| Formula | Symmetry | System | Theory | Remark | Isotropic ²⁰⁹Bi hyperfine coupling a [MHz] | Axial ²⁰⁹Bi hyperfine coupling b (A∥ = a + 2b) [MHz] |
|---|---|---|---|---|---|---|
| HfSiO4 | I41/amd | Bi on Hf's site, charge 0, spin 1/2, about D2d symmetry, nucleus: Bi with 8 O at 2.21 to 2.35 Å, part of the defect and with the most spin | r2SCAN on HSE06 geometries | the isotropic part lacks core polarization | 34528 | 6.54 |